Simulation summary

According to DFT-HSE06, v_Ca in Ca3AlN3 [#14] (4e (0.35, 0.72, 0.8)) has a (-2/-1) charge transition level above the VBM of 0.78 eV and a (-2/-1) charge transition level below the CBM of 2.86 eV.